Calculated properties

trigonal BaRhAsO₆ (P312, no. 149) was studied in optPBE-vdW, where its polycrystalline shear modulus in the Voigt-Reuss-Hill approximation equals 39.55 GPa, its Hill-averaged Young's modulus equals 104.5 GPa, its C11 equals 198.3 GPa, its C12 equals 100.7 GPa, its C13 equals 54.09 GPa and its C33 equals 113.9 GPa.
rhombohedral Ca₂ZrPbO₆ (R3, no. 146) was studied in SevenNet-0 (machine-learned potential), where its polycrystalline shear modulus in the Voigt-Reuss-Hill approximation equals 53.73 GPa, its Hill-averaged Young's modulus equals 139.9 GPa, its C11 equals 212.2 GPa, its C12 equals 103.6 GPa, its C13 equals 77.91 GPa and its C33 equals 147.0 GPa.
Within DFT (PBEsol), tetragonal HfZrN₂O (I4mm, no. 107) is found to have a polycrystalline shear modulus in the Voigt-Reuss-Hill approximation of 40.91 GPa, a Hill-averaged Young's modulus of 113.1 GPa, a C11 of 197.4 GPa, a C12 of 137.5 GPa and a C13 of 129.5 GPa.
TiCuSiP (P4/nmm) was studied in DFT (PBEsol), where its polycrystalline shear modulus in the Voigt-Reuss-Hill approximation equals 95.07 GPa, its Hill-averaged Young's modulus equals 235.7 GPa, its C11 equals 287.5 GPa, its C12 equals 114.3 GPa, its C13 equals 92.11 GPa and its C33 equals 208.2 GPa.